DFT results

MnNiO<sub>2</sub> [R-3m] / hybrid DFT (HSE06) / computed band gap 3.26 eV
YFeCo2Ni2 [Cmmm] / DFT (r2SCAN) / density 7.59 g/cm³ / cohesive energy 4.74 eV/atom / states at Fermi level 0.907 per eV per atom